Simulation summary

compound  space group  system  theory  remark  result
V-for-W substitution in amorphous W₂C  -  average over sites  r²SCAN  not checked against measurements; a learned potential made the glass  E_sub with μ_V and μ_W set to the bulk elements -1.16 eV
(0001) surface of α-quartz SiO₂ bearing 9.7 geminal silanols per nm²  -  one impact of a neutral 25 eV Ar atom, normal incidence, impact line 1.53 Å from a top O atom and 1.77 Å from a H atom 0.1 Å below the top, slab at 0 K  r2SCAN molecular dynamics  not checked against measurements; one trajectory, not a mean  Ar reflection angle (from the surface normal) 17 degrees; angle between the incoming and outgoing velocity vectors of the reflected argon 163 degrees
surface-hydroxylated m-HfO₂(1̄11) (2.3 OH_t and 2.3 OH_br per nm²)  -  I atom (bonded to Si; one of 2 alike) of intact adsorbed SiI4, θ = 0.76 nm⁻²  r2SCAN ΔSCF on r2SCAN+rVV10 geometries  not checked against measurements; partly dissociated, with a bond stretched by over 18%; at best metastable, as a reacted form is lower  I 3d5/2 binding energy shift relative to I bonded to Si in gas-phase SiI₄ -1.61 eV; I 3d5/2 CLS in the initial-state approximation, relative to I bonded to Si in isolated SiI₄ molecules -0.56 eV; I 3d5/2 BE shift due to final-state effects, referenced to I bound to Si in SiI₄ vapor -1.05 eV
reaction Mo((CH3)3CN)2(N(CH3)2)2* + H* → Mo((CH3)3CN)2(N(CH3)2)* + HN(CH3)2* on Si-terminated Mo5Si3(110)  -  -  rev-vdW-DF2  this method missed its lab check; the saddle is only one stage's, and another may be higher; DFT didn't follow the whole path  barrier height from the separately adsorbed reactants 1.49 eV
the gas-phase ligand exchange Ti(CH3)2Cp2 + AlH3 → TiH(CH3)2Cp + AlH2Cp  -  -  transition-state theory with Eckart tunneling on PW6B95-D3(BJ)//ωB97X-D3(BJ)  not checked against measurements  common logarithm of the high-pressure limiting rate coefficient in cm³ molecule⁻¹ s⁻¹ at 100 °C -18.4; common logarithm of the high-pressure limiting rate coefficient in cm³ molecule⁻¹ s⁻¹ at 200 °C -17.1; common logarithm of the high-pressure limiting rate coefficient in cm³ molecule⁻¹ s⁻¹ at 300 °C -16.5; common logarithm of the high-pressure limiting rate coefficient in cm³ molecule⁻¹ s⁻¹ at 400 °C -16.1
low-density non-crystalline InGaZnO₄ (mass density 5.24 g/cm³)  -  O atom (neighbours Ga at 1.84 Å (which has 4 O), Zn at 1.91 Å (4 O), Zn at 1.97 Å (5 O), In at 2.63 Å (4 O); H at 2.05 Å; 2.05 Å from the defect) at an O vacancy with one H 3.1 Å away (charge -1; as H on metal; the missing O was bonded to 1 In, 2 Ga and 1 Zn; the metals nearest to the vacant site are Zn at 1.6 Å, In at 2.0 Å, Ga at 2.3 Å, In at 3.2 Å and Ga at 3.4 Å)  r2SCAN ΔSCF  not checked against measurements; a learned potential made the glass; it may ionize in a larger cell; metals trap two of the electrons, and in HSE06 such forms are almost never as stable as charge +1; without the cell's charged background, about 0.2 eV higher per unit of positive charge  O 1s chemical shift in binding energy, referenced to the average of all O sites in the defect-free film -0.47 eV
wurtzite GaN  P63mc  Ag on Ga's site, charge +1, spin 3/2, about C3v symmetry, nucleus: Ga with 4 N at 1.94 to 1.95 Å, 6.1 Å from the atom with the most spin, mean of 6 alike  HSE  the isotropic part lacks core polarization  ⁶⁹Ga A-tensor eigenvalue of least magnitude -1.79 MHz; ⁶⁹Ga principal hyperfine coupling constant (second largest in magnitude) -2.30 MHz; gallium-69 hyperfine parameter along the principal axis of strongest coupling -2.39 MHz
the reaction SiHCl2* → SiHCl* + Cl* on Rh(100)  -  -  RPBE//rev-vdW-DF2  not checked against measurements  reaction energy for separately adsorbed reactants and products -0.65 eV
a shorted capacitor of wurtzite Al0.67Sc0.33N (0001) on Mo(110) and under Al(111)  -  8 cation planes thick, ordered alloy with zigzag chains of the rarer cation, bcc Mo and fcc Al strained to fit the film, abrupt single-domain model, polarized toward the top interface, at the interface that the polarization points toward  r2SCAN+rVV10  not checked against measurements  interfacial density of contacts between film Al and electrode Al atoms 3.6 per nm²; shortest Al(film)–Al(electrode) distance 2.73 Å; average length of contacts between film Al and electrode Al atoms 2.73 Å; Sc(film)–Al(electrode) contacts per unit interface area 10.9 per nm²; shortest Sc(film)–Al(electrode) distance 3.07 Å; average Sc–Al contact length (Sc in the film, Al in the electrode) 3.12 Å
Si-Si scission by F⁻(aq) (Si model cluster: SiH(SiH₃)₂-SiH₃)  -  with 4 extra explicit water molecules and 1 M etchant, via an associative route  ωB97M-V/SMD//B3LYP-D4  this method missed its lab check; no saddle was found, so a constrained structure stands in for it  Gibbs free energy of TS2 (Si–Si bond cleavage) relative to the separated reactants at 25 °C 102.2 kJ mol⁻¹; ΔG‡ for Si-O bond formation via TS3 measured from the separated reactants at 25 °C 104.8 kJ mol⁻¹
ZB InP  -  Ir-on-In substitution, lowest-energy configuration for each charge state  HSE  the spin is unsure  defect level E(+1/0) − E_v, hydrostatic strain with ΔV/V₀ = -1.5% 0.666 eV; defect level E(+1/0) − E_v, hydrostatic strain with ΔV/V₀ = +1.5% 0.683 eV; defect level (+1/0) above E_v with -2% biaxial strain in the (001) plane, in the energetically preferred orientation 0.631 eV; defect level (+1/0) above E_v with +2% biaxial strain in the (001) plane, in the energetically preferred orientation 0.496 eV; (+1/0) charge transition level above the VBM at -1% strain under uniaxial stress along [110], most favorable defect orientation 0.604 eV; (+1/0) charge transition level above the VBM at +1% strain under uniaxial stress along [110], most favorable defect orientation 0.657 eV
reaction of the TiO₂ model cluster Ti(OH)₃-OTi(OH)₃ with HF₂⁻ and NH₄⁺ in water that breaks the Ti–O bond  -  microsolvated by 3 additional H2O, c(preassociated etchant) = 1 mol/L, entering ligand first adds to the metal center  r2SCAN-D4/SMD//B3LYP-D4  this method missed its lab check; includes the metal's uptake of water; the metal may hold too few waters; forms with a further bridge, which can be much lower, were left out  IM3 free energy (ΔG) measured from the separate reactants at 25 °C with a new group other than water attached to the metal before bond cleavage -46.0 kJ mol⁻¹; Gibbs free energy change at 25 °C on going from the separated reactants to transition state 4 (breaking of the Ti-O bond) -25.5 kJ mol⁻¹; G(product complex) − G(separated reactants) at 25 °C -33.0 kJ mol⁻¹
a-HfO₂-coated WSe₂ monolayer  -  W atom (bonded to 1 H at 2.05 Å and 5 Se at 2.50 to 2.53 Å; bonded to the added H; 3.1 Å into the monolayer WSe2 from the other interface) at a Se vacancy with added 2 H (charge +2; 1.3 Å into the monolayer WSe2 from the interface) in a stack  r2SCAN ΔSCF on HSE06+D3(BJ) geometries  atoms' shifts narrowly missed their lab check; one small model of the interface  W 4f chemical shift relative to the same atom in the absence of the defect 0.60 eV
GaAlSb2  P-4m2  Ge on Sb's site, an ordered alloy, with the pure elements as reservoirs  r2SCAN+rVV10 with HSE06 band edges  not checked against measurements  defect formation enthalpy with the Fermi energy at midgap 0.57 eV; defect charge state q (E_F at midgap) -1 e
reaction ZrCp2Cl2* → ZrCp2Cl* + Cl* on Al-terminated D023-ZrAl3(110)  -  -  rev-vdW-DF2  the barrier may be too low, as DFT didn't follow the whole path  TS Zr···Cl distance (bond cleavage) 3.39 Å; abs(ν_imag) at the TS, rigid slab 69 1/cm; q_Bader(ads) at the TS -0.75 e; ZPE correction to E_a,fwd 0.00 eV
w-AlN  -  Au-on-Al substitution, charge +2, spin 1, about C3v symmetry, nucleus: N with 3 Al at 1.89 to 1.92 Å and 1 Au at 2.09 Å, with the most spin, mean of 3 alike  r2SCAN on HSE06 geometries  -  quadrupolar coupling constant C_Q for nitrogen-14 4.76 MHz; spin-up minus spin-down electron count in the atom's Voronoi cell 0.388 electrons